DFT results

cyclo[C(C(C)(CH3))CHCHC(CO)CHCH]_ad → cyclo[C(C(C)(CH3))CHCHC(C)CHCH]_ad + O_ad on the (10-11) surface of Ru by optB88-vdW//rev-vdW-DF2 (remark: the same calculation in rev-vdW-DF2 missed its lab check) -> activation energy from the adsorbed reactant 1.01 eV
formation of cyclo[CCCHCHCHCH]* and H* from cyclo[CCHCHCHCHCH]* on the Mo(321) facet by rev-vdW-DF2 (remark: this method missed its lab check) -> activation energy from the adsorbed reactant 0.51 eV